formula	symmetry	case	functional	remark	result
PtAl2	#225	CaF2 prototype, tensile axis ∥ [100], constant hydrostatic P = 8 GPa, other σij relaxed, σ = ε = 0 under pressure alone	RPBE	-	true tensile stress (at 1% tensile strain) 0.87 GPa; true tensile stress (at 2.5% tensile strain) 2.06 GPa; true tensile stress (at 5% tensile strain) 3.89 GPa; true tensile stress (at 7.5% tensile strain) 5.60 GPa
Mo(110) with 0.9×10¹⁴ cm⁻² I adsorbed on the terrace	-	etch step *MoI + *I → MoI2(g) (the Mo is an adatom, and takes I from the terrace), 1.12 nm² supercell	transition-state theory on rev-vdW-DF2//r2SCAN+rVV10	not checked against measurements; a higher saddle may lie on the way; the products lie above the transition state	log10 of the rate constant of crossing the barrier in s⁻¹ (25 °C) 7.5; log10 of the rate constant of crossing the barrier in s⁻¹ (250 °C) 9.7; log10 of the rate constant of crossing the barrier in s⁻¹ (600 °C) 10.8